Simulation summary

NaLiZnGeSe4 (Pc) was studied in r²SCAN+rVV10+SOC, where its formation energy from the elements equals -0.84 eV/atom.